Computed values

| Formula | System | Theory | Remark | Result |
|---|---|---|---|---|
| cyclo[CCCH2CH2CCCH2CH](ads) + O(ads) → cyclo[CCCH2CHCCCHCH2](ads) + OH(ads) on Ir(211) | - | optB88-vdW//rev-vdW-DF2 | the same calculation in rev-vdW-DF2 missed its lab check | E_TS − E_IS, with the reactants adsorbed separately as the initial state 1.74 eV |
| gas-phase ion-pair formation e⁻ + InMe(dmae) → In(dmae)⁺ + CH3⁻ + e⁻ | dmae: 2-dimethylaminoethoxo | ωB97M-V//ωB97X-D3(BJ) | not checked against measurements | thermodynamic threshold (T = 0 K) 8.35 eV |
| the gas-phase dissociative ionization e⁻ + PO(OH)2 → PO(OH)⁺ + OH + 2 e⁻ | - | PBE0-D3(BJ)//ωB97X-D3(BJ) | not checked against measurements | thermodynamic threshold (T = 0 K) 13.29 eV |
| free-standing ZrO2 slab (parent phase: tetragonal P42/nmc, orientation: (110), cation layers: 4) | planes indexed using lattice constants 3.6, 3.6, 5.2 Å, after adsorption of 2 H2O on each face of the 26 Å² cell | r²SCAN on r²SCAN+rVV10 geometries | the same calculation in r2SCAN+rVV10 missed its lab check | surface energy per unit area (mean of both faces, relative to the crystal and free H2O at 0 K) -0.26 J m⁻² |
| gas-phase release of a singly charged chlorine cation from YCl2I⁺ to form YClI | - | ωB97M-V//ωB97X-D3(BJ) | not checked against measurements | dissociation energy (T = 0 K) 8.88 eV |
| clean Ru(0001) surface | F atom (bonded to C; one of 3 alike) of intact adsorbed CF3COOH, surface concentration Γ = 0.99 nm⁻² | RPBE ΔSCF on r²SCAN+rVV10 geometries | its lab check passed, but had no case like this | Fermi-referenced F 1s XPS binding energy calibrated to a single measured peak 687.03 eV |
| amorphous HfO2 with 6.7 OH/nm² | tetrakis(ethylmethylamido)hafnium adsorbed on a full inhibitor layer of acetylacetone (enol) (bound by Hacac + OH* → C5H7O2* + H2O; 3.3 per nm²), 1.19 nm² surface unit cell | r²SCAN+rVV10 | crowded by its periodic images; one patch of a glass that a learned potential made | nearest molecule-to-inhibitor H-H distance 2.29 Å; precursor Hf height above the top non-hydrogen atom of the undisturbed layer 3.4 Å; net Bader charge of the adsorbed molecule 0.00 e |
| interstitial H in amorphous In2O3 | mean over sites, Fermi level at the conduction band minimum, against ½H2 | HISS | a learned potential made the glass; not checked against measurements | E_form, charge state +1 -1.06 eV; E_form at charge -1 (only hydride sites included at charge -1) 1.11 eV |
| C2H2* + O* → CHC* + OH* step on the (111) surface of Rh | - | rev-vdW-DF2 | not checked against measurements | surface reaction energy ΔE, each adsorbate in its own cell 0.56 eV |
| hexagonal gallium mononitride | silicon interstitial (Si_i), defect charge of +4 | r2SCAN | - | distance between Si and its nearest Ga neighbour 2.50 Å; Si–Ga stretching force constant for the nearest Ga atom 7.7 eV/Å²; separation of silicon from its 2nd nearest neighbouring gallium atom 2.57 Å; radial Si–Ga force constant k_r (2nd closest neighbouring Ga atom) 6.9 eV/Å² |
| amorphous mixed oxide of indium, gallium and zinc in the atomic proportions 2:3:1 | Ga atom (bonded to 4 O; 3.88 Å from the defect) at an O vacancy (charge 0; the missing O was bonded to 2 In and 1 Ga; nearest metals In at 2.2 Å, In at 2.3 Å, Ga at 2.9 Å, In at 3.0 Å and Zn at 3.4 Å) | LAK on r²SCAN geometries | such values missed their lab check; a learned potential made the glass; it may ionize in a larger cell | ⁷¹Ga quadrupole coupling constant (C_Q) -7.3 MHz |
| rearranged form of bare C54-TiSi2(001), after adsorbing 0.6 H per nm² | surface unit cell of 1.57 nm² | r²SCAN+rVV10 | - | work function (WF) 4.44 eV; work-function difference, modified minus unmodified surface -0.06 eV |